Simulation summary

Formula, Space group, Functional, ⟨ρλ⟩ (orientational average) [10⁻¹⁶ Ω m²], Basal-plane ρλ [10⁻¹⁶ Ω m²], Product of resistivity and electron mean free path along the c direction [10⁻¹⁶ Ω m²], Hill-averaged Poisson ratio, Isotropic aggregate VP [km/s], Polycrystalline shear wave velocity [km/s]
Zr2AuCd, #99, DFT (PBEsol), 19.70, 15.55, 42.33, 0.335, 4.225, 2.104
CuRh2Pt, #119, DFT (PBEsol), 9.866, 8.288, 15.93, 0.313, 5.342, 2.787